DFT results

According to DFT-LDA, the LaMn2Ge2(1 0 1) surface [I4/mmm] (11.4 Å film) has an E_vac − EF of 4.7 eV.
At the MACE-MPA-0 (machine-learned potential) level, La4S5O [Cm] shows a min. optical phonon freq. at Γ (imag. as negative) of 56.71 cm^-1.
According to GGA-PBEsol, indium on the silicon site (site 1 of 2) in hR6-CaSi2 (1 in 16) has an electronic DOS in a window of about ±0.4 eV centered on the Fermi energy of 0.177 states/eV per atom.
According to GGA-PBEsol, the B2 IrAl(1 1 0) surface [Pm-3m] (10.6 Å film) has an E_vac − EF of 5.1 eV.
At the r2SCAN meta-GGA level, Ga5PAs2Sb2 [R3m] shows a calculated energy band gap of 0.0 eV.
According to HSE06@PBE, Mg2GeSiN4 [Pc] has a calculated max. energy gap near EF of 4.549 eV and a calculated ε(lowest unoccupied) − ε(highest occupied) of 4.549 eV.
At the HSE06@PBE level, Ga2Al3P3As2 [Cm] shows a calculated minimum direct band gap of 2.465 eV.
At the r²SCAN+D3(BJ) level, InGaSe2 [C2/m] shows an average electron effective mass of 0.21 mₑ.
At the r2SCAN meta-GGA level, nickel on the gallium site in AlGa3P4 [P-43m] (1 in 12) shows a unit-cell parameter a of 5.442 angstrom, an avg. dopant–NN distance (4 neighbors) of 2.267 angstrom and a per-atom volume change ΔV/V0 of -0.951 %.
At the r2SCAN meta-GGA level, TaW3S6Te2 [P3m1] (remark: doubtful) shows an electronic DOS in a window of about ±0.4 eV centered on the Fermi energy of 0.246 states/eV per atom.
At the MACE-MPA-0 (machine-learned potential) level, MgZnGa4O8 [F-43m] shows a bulk modulus B of 164 GPa.
At the r²SCAN+rVV10 level, the Mg2SSe(1 1 0) surface [P4/mmm] (13.3 Å film) shows an electron affinity (EA) of 2.8 eV.